{"formula": "RuAl2 intermetallic", "sg": "I4/mmm, No. 139", "case": "-0.75% uniaxial strain along [110]", "xc": "MACE-MPA-0 (machine-learned potential)", "remark": "without LO-TO splitting", "highest-frequency Γ mode without LO–TO splitting [cm^-1]": 421}
{"formula": "ordered Sn0.25Ge0.125Si0.625", "sg": "P-42m, No. 111", "case": "+4.5% uniaxial strain along [110], other dimensions held", "xc": "rev-vdW-DF2", "theoretical bandgap energy [eV]": 0.00}
{"formula": "Mg5SSeTe3", "sg": "R3m, No. 160", "xc": "PBEsol", "C13 [GPa]": 27.96, "C33 [GPa]": 68.86, "C44 [GPa]": 10.61, "ν_VRH": 0.355, "longitudinal wave speed c_L in a polycrystal [km s⁻¹]": 4.090, "polycrystalline shear wave velocity [km s⁻¹]": 1.938}
{"formula": "Li2InGaSe4 (lithium indium gallium selenide)", "sg": "I-4, No. 82", "case": "at 3 GPa", "xc": "r2SCAN", "remark": "without LO-TO splitting", "highest-frequency Γ mode without LO–TO splitting [cm^-1]": 412}
{"formula": "HfSi5C6", "sg": "R3", "xc": "PBEsol", "theoretical bandgap energy [eV]": 1.18}
{"formula": "Cu2InBTe4", "sg": "I-4, No. 82", "xc": "HSE06", "density ρ [g/cm³]": 6.083, "mean distance to the closest neighbouring atom [Å]": 2.438, "length of lattice vector a [Å]": 5.962, "c [Å]": 11.72, "mean nearest-neighbor distance d_NN(Te) [Å]": 2.297}
{"formula": "CuNi2InSb (copper nickel indium antimonide)", "sg": "P3m1, No. 156", "xc": "PBEsol", "E_f [eV per atom]": -0.14}
{"formula": "ZrTe2 (zirconium telluride)", "sg": "R-3m, No. 166", "case": "+0.5% biaxial strain in the (0001) plane", "xc": "r2SCAN+D3(BJ)", "remark": "without LO-TO splitting", "highest-frequency Γ mode without LO–TO splitting [cm^-1]": 213}